DFT results

* trigonal NbSc3Ag6NdKO12(2-1-11) (P312, No. 149): r²SCAN (remark: perhaps lowered by a distortion) E_surf 0.9 J m⁻²
* orthorhombic CdTe(230) (Pbca, No. 61): r2SCAN+rVV10 E_surf 0.3 J m⁻²
* monoclinic Bi4Ag4Sr3Ba(001) (P2/m, No. 10): r2SCAN+rVV10 E_surf 0.8 J m⁻²
* orthorhombic Hg2PoTe(100) (Pbam, No. 55): r2SCAN+rVV10 E_surf 0.2 J m⁻²
* tetragonal FeMn3(110) (P4/mmm, No. 123): r²SCAN E_surf 2.0 J m⁻²
* tetragonal SnGa4Sb2Se(100) (I-42m, No. 121): r2SCAN+rVV10 E_surf 0.7 J m⁻²
* K3BSe3 (P21/m), (010) surface: r2SCAN+rVV10 E_surf 0.3 J m⁻²
* YCoSi (P63/mmc), (0001) surface: r²SCAN E_surf 1.5 J m⁻²
* rhombohedral SnAlIr2Hf2MgLi(01-12) (R3m, No. 160): r²SCAN (remark: may be polar) E_surf 1.8 J m⁻²
* hexagonal ZnBaGe(0001) (P63/mmc, No. 194): r²SCAN E_surf 0.8 J m⁻²
* orthorhombic AgAsS(010) (Pnma, No. 62): r2SCAN+rVV10 E_surf 0.5 J m⁻²
* cubic Fe3MnV4(110) (Im-3m, No. 229): r²SCAN E_surf 2.4 J m⁻²
* monoclinic RuMnSrO5(001) (C2, No. 5): r²SCAN (remark: may be polar) E_surf 0.5 J m⁻²
* tetragonal Ca2B6O11(111) (P4bm, No. 100): r²SCAN E_surf 0.7 J m⁻²
* dzharkenite (FeSe2), (110) face, no spin: r2SCAN+rVV10 E_surf 1.5 J m⁻²
* orthorhombic Sb2Te2S(100) (Pnma, No. 62): r2SCAN+rVV10 E_surf 0.2 J m⁻²
* tetragonal LiBe4H24B5(121) (I-4, No. 82): r²SCAN (remark: perhaps lowered by a distortion) E_surf 0.0 J m⁻²
* monoclinic RaTl2GeTe4(011) (P21/c, No. 14): r²SCAN E_surf 0.2 J m⁻²
* orthorhombic Sc2S3(012) (Fddd, No. 70): r²SCAN E_surf 0.7 J m⁻²
* Fe2Pd3CuAl6 (P-3m1), (11-20) surface: r²SCAN E_surf 1.5 J m⁻²
* cubic BiWNb6(100) (F4132, No. 210): r²SCAN E_surf 2.2 J m⁻²
* tetragonal HfSc3H8(111) (I4/mmm, No. 139): r²SCAN E_surf 1.4 J m⁻²
* tetragonal ZnPd2FeP(102) (P4/nmm, No. 129): r²SCAN E_surf 1.2 J m⁻²
* monoclinic Si2B11P(010) (Cm, No. 8): r²SCAN E_surf 2.9 J m⁻²